Simulation summary

Q: What does DFT (LDA) give for the (100) surface of MoNiSi (Pnma) (8.9 Å film)?
A: The work function φ is 5.02 eV.

Task: estimate the DFT-r2SCAN result for the neutral Ge vacancy (next to 8 Ni) in CoNi6Ge4 (cobalt nickel germanide) (No. 156) (cell size N_atoms = 33).
Answer: electronic density of states near the Fermi level (within about 0.4 eV) 0.620 states/eV per atom

Q: What does PBEsol+DMFT give for the (11-20) facet of Co-Pd-Ni compound Co2PdNi (No. 187) (slab thickness = 3.8 Å)?
A: The largest long-lived d-shell local moment in the paramagnetic state is 1.717 Bohr magnetons and the maximum instantaneous local moment of a d shell is 1.913 Bohr magnetons.

Task: estimate the BEEF-vdW result for a Sb substitutional on P (4-fold site) in Eu3Cu2Zn2P4 (europium copper zinc phosphide) (No. 164) (on 1 of 12 sublattice sites).
Answer: electronic density of states near the Fermi level (within about 0.4 eV) 1.497 states/eV per atom, spin polarization P close to the Fermi level 97.49 %, net spin magnetic moment per cell 63 Bohr magnetons and highest spin magnetic moment among all atomic sites 6.592 Bohr magnetons

Task: estimate the DFT-HSE06 result for a Pt substitutional on Au in Hf-Au-Al compound HfAu2Al (No. 225) (on 1 of 16 sublattice sites) (remark: doubtful).
Answer: energy of substitution -1.52 eV

Task: estimate the DFT-r2SCAN result for a Sc substitutional on Ti in Ti-Ag compound TiAg4 (No. 12) (on 1 of 6 sublattice sites).
Answer: energy of substitution -1.41 eV

Task: estimate the SevenNet-0 (machine-learned potential) result for Au7Cd2Ga2 (C2/m).
Answer: volume per atom 19.5 Å^3/atom

Q: What does r2SCAN+rVV10 give for the neutral Mo vacancy (site 1 of 2) in Mo3VSe8 (molybdenum vanadium selenide) (No. 187) (cell size N_atoms = 36) (remark: doubtful)?
A: The net spin magnetic moment per cell is 4.869 Bohr magnetons.

Task: estimate the DSH result for P substituting for O in alpha-TeO2 (P41212) (3.12% P).
Answer: calculated highest occupied to lowest unoccupied eigenvalue gap 2.092 eV, net spin magnetic moment per cell 1 Bohr magnetons and highest spin magnetic moment among all atomic sites 0.491 Bohr magnetons

Q: What does r2SCAN+rVV10 give for the neutral Zn vacancy (site 2 of 3) in Zn3AsCl3 (No. 6) (cell size N_atoms = 28)?
A: The calculated largest spacing between adjacent energy levels near the Fermi level is 1.218 eV and the calculated highest occupied to lowest unoccupied eigenvalue gap is 1.218 eV.

Q: What does DFT-PBEsol give for a Pb substitutional on Ga (site 4 of 4) in Ga6AsSb5 (No. 146) (on 1 of 12 sublattice sites)?
A: The energy of substitution is 1.21 eV.

Task: estimate the HISS result for the (001) surface of PtSbAs (P21/c) (6.3 Å film) (remark: doubtful: it includes the strain energy of another functional's geometry).
Answer: surface energy γ 0.95 J/m²

Task: estimate the DFT-PBEsol result for the (001) facet of NaO4I (No. 15) (slab thickness = 11.7 Å).
Answer: surface energy γ 0.19 J/m²

Q: What does DFT-r2SCAN give for the Sc-Zn-Al compound Sc2Zn3Al (No. 194)?
A: The E_f is -0.45 eV/atom.

Task: estimate the DFT-HSE06 result for the (10-11) surface of IrRh2In4 (R-3m) (11.5 Å film).
Answer: calculated bandgap energy 0.00 eV

Q: What does DFT-r2SCAN give for the neutral Sb vacancy (site 4 of 4) in ordered Ga0.75Al0.25Sb (No. 6) (32-atom cell, chemical potentials of the pure elements)?
A: The defect formation energy is 3.62 eV.

Q: What does HSE03 give for a sheet of Sn2Pt2SSe7 (Cm) (1 layer)?
A: The calculated minimum direct band gap is 1.586 eV and the hole effective mass (harmonic mean over directions) is 0.435 m0.

Q: What does DFT-r2SCAN give for a neutral C interstitial defect in Mg-Pt-Ga compound Mg2Pt3Ga2 (No. 166) (cell size N_atoms = 28)?
A: The electronic density of states near the Fermi level (within about 0.4 eV) is 0.280 states/eV per atom.

Q: What does AM05 give for ordered PbS0.8Se0.2 (No. 87) (remark: doubtful: it includes the strain energy of another functional's geometry)?
A: The E_f is -0.57 eV/atom.

Task: estimate the DFT-HSE06 result for CuZnAs (P-3m1).
Answer: electronic density of states near the Fermi level (within about 0.2 eV) 0.190 states/eV per atom

Task: estimate the DFT-r2SCAN result for the (110) facet of Pd-Au-Ag compound Pd2Au2Ag3 (No. 12) (slab thickness = 7.3 Å).
Answer: average distance from each atom to its closest neighbor 2.759 Å, z_max − z_min of the slab's atomic positions 6.613 Å and minimum nearest-neighbour distance 2.741 Å

Task: estimate the DFT (LDA) result for a Mn substitutional on Si in CdSiP2 chalcopyrite (on 1 of 10 sublattice sites).
Answer: net spin magnetic moment per cell 3 Bohr magnetons and highest spin magnetic moment among all atomic sites 3.339 Bohr magnetons

Q: What does DFT-HSE06 give for Sr2Au3ZnGa4 (P-4m2)?
A: The electronic density of states near the Fermi level (within about 0.4 eV) is 0.381 states/eV per atom.

Task: estimate the MN15-L result for a neutral H interstitial defect in PdAl6Ge2 (palladium aluminum germanide) (No. 157) (cell size N_atoms = 27).
Answer: electronic density of states near the Fermi level (within about 0.4 eV) 0.272 states/eV per atom

Q: What does DFT-HSE06 give for the (100) facet of Ag2InGaSe2Te2 (No. 5) (slab thickness = 15.6 Å)?
A: The electron affinity (EA) is 4.95 eV.

Q: What does rVV10 give for the La-Ir-Au compound La2Ir2Au (No. 10)?
A: The electronic density of states near the Fermi level (within about 0.4 eV) is 0.648 states/eV per atom.

Q: What does DFT-PBEsol give for the (100) facet of ordered PdGe0.5Si0.5 (No. 4) (slab thickness = 14.8 Å)?
A: The electronic density of states near the Fermi level (within about 0.2 eV) is 0.349 states/eV per atom.

Q: What does r2SCAN+rVV10 give for MoN (P3m1)?
A: The electronic density of states near the Fermi level (within about 0.4 eV) is 0.546 states/eV per atom.

Task: estimate the BEEF-vdW result for a Pb substitutional on Fe (site 2 of 2) in Fe3O4 (iron oxide) (No. 38) (on 1 of 18 sublattice sites) (remark: doubtful: it includes the strain energy of another functional's geometry).
Answer: energy of substitution 2.03 eV

Q: What does WC give for Fe substituting for Cu in MoCuAl4 (P4/mmm) (1 in 4)?
A: The electronic density of states near the Fermi level (within about 0.4 eV) is 0.613 states/eV per atom, the spin polarization P close to the Fermi level is -13.01 %, the net spin magnetic moment per cell is 1.753 Bohr magnetons and the highest spin magnetic moment among all atomic sites is 1.418 Bohr magnetons.

Q: What does DFT (LDA) give for the (110) facet of La-Sc-Al compound LaScAl2 (No. 123) (slab thickness = 5.0 Å)?
A: The electronic density of states near the Fermi level (within about 0.2 eV) is 0.852 states/eV per atom.

Task: estimate the DFT-PBEsol result for the neutral P vacancy in FrNa2Cu3P2 (francium sodium copper phosphide) (No. 166) (32-atom cell, chemical potentials of the pure elements).
Answer: defect formation energy 2.81 eV